DFT results

Task: estimate the HSE06 on r2SCAN+rVV10 geometries result for a Pca2_1 HfO$_{2}$ (100) slab in vacuum (6 cation layers) (top and bottom surfaces each with 2 adsorbed NH$_{3}$ per 25 Å² cell, polar direction c) (remark: not checked against measurements; it may have no barrier to the lower form; sensitive to the arrangement of H; only metastable; the k-mesh can miss a band edge).
Answer: electron affinity (from the bulk band edge, mean of both faces) -1.20 eV